Within r2SCAN meta-GGA, ordered Ta0.5Nb0.5N in P-6m2 is found to have a formation energy per atom of -1.34 eV per atom.
Within r2SCAN+rVV10, monazite-type CaSO4 is found to have a formation energy per atom of -2.42 eV per atom. Experimentally, CaSO4 (anhydrite, Cmcm) has a formation enthalpy of -342.76 kcal/mol (298 K, insoluble form).